Compound & Space group & Functional & Remark & Highest optical phonon frequency at Γ [cm^-1] \\
\hline
Y6AuAg5 & #10 & PET-OMat-S (machine-learned potential) & without LO-TO splitting & 148 \\
BaAlSiF & P4/nmm & SevenNet-l3i5 (machine-learned potential) & without LO-TO splitting & 309 \\
Hf2Zr3N5 & I4/mmm & PET-MAD-S 1.6 (machine-learned potential) & without LO-TO splitting & 492 \\
CsLi2Sb & #59 & DFT (PBEsol) & without LO-TO splitting & 397 \\